* Ca12SiGe3O4 in Pmm2: HSEsol (remark: doubtful: it includes the strain energy of another functional's geometry) mixing enthalpy with respect to Imma Ca3SiO and Imma Ca3GeO -0.137 meV per atom